Task: estimate the r²SCAN+rVV10 result for VCu3S3 (P1).
Answer: average volume per atom 16.3 Å³ per atom